OH-terminated α-quartz SiO₂(0001) (geminal silanols, 9.7 OH/nm²), etch step (*O)2SiF2 + PF3(g) → (*O)SiF3 + *OPF2 (PF3 breaking the Si-O back bond), 1.44 nm² cell | transition-state theory on rev-vdW-DF2//r2SCAN+rVV10 (remark: r2SCAN+rVV10 missed its lab check on barriers) | log10 of the rate of crossing the barrier in s⁻¹ (from the gas at 1 Torr, per free site, 25 °C) -45.6 | log10 of the rate of crossing the barrier in s⁻¹ (from the gas at 1 Torr, per free site, 250 °C) -25.9 | log10 of the rate of crossing the barrier in s⁻¹ (from the gas at 1 Torr, per free site, 600 °C) -15.2 | log10 of the rate constant of crossing the barrier in s⁻¹ (from the adsorbed state, 25 °C) -37.7 | log10 of the rate constant of crossing the barrier in s⁻¹ (from the adsorbed state, 250 °C) -17.0
2×1-reconstructed Si(100) with each dimer atom terminated by one H, reaction Si-H* + BCl3 → Si-BCl2* + HCl (ligand exchange on a hydrogen-ended surface), 1.18 nm² cell | transition-state theory on rev-vdW-DF2//r2SCAN+rVV10 (remark: not checked against measurements) | log10 of the rate of crossing the barrier in s⁻¹ (from the gas at 1 Torr, per free site, 100 °C) -13.4 | log10 of the rate of crossing the barrier in s⁻¹ (from the gas at 1 Torr, per free site, 200 °C) -10.1 | log10 of the rate of crossing the barrier in s⁻¹ (from the gas at 1 Torr, per free site, 300 °C) -8.0 | log10 of the rate of crossing the barrier in s⁻¹ (from the gas at 1 Torr, per free site, 400 °C) -6.4 | log10 of the rate constant of crossing the barrier in s⁻¹ (from the adsorbed state, 100 °C) -5.7 | log10 of the rate constant of crossing the barrier in s⁻¹ (from the adsorbed state, 200 °C) -1.9
Cl-covered Si(001)-2×1, with one Ge atom just under the site, reaction SiCl2(g) + Cl* → SiCl3* (insertion in a surface bond) at a surface Si atom, 2.36 nm² cell | transition-state theory on r2SCAN+rVV10 (remark: not checked against measurements) | log10 of the rate of crossing the barrier in s⁻¹ (from the gas at 1 Torr, per free site, 400 °C) 0.3 | log10 of the rate of crossing the barrier in s⁻¹ (from the gas at 1 Torr, per free site, 600 °C) 0.6 | log10 of the rate of crossing the barrier in s⁻¹ (from the gas at 1 Torr, per free site, 800 °C) 0.8 | log10 of the rate of crossing the barrier in s⁻¹ (from the gas at 1 Torr, per free site, 1000 °C) 0.9 | log10 of the rate constant of crossing the barrier in s⁻¹ (from the adsorbed state, 400 °C) 9.2 | log10 of the rate constant of crossing the barrier in s⁻¹ (from the adsorbed state, 600 °C) 9.7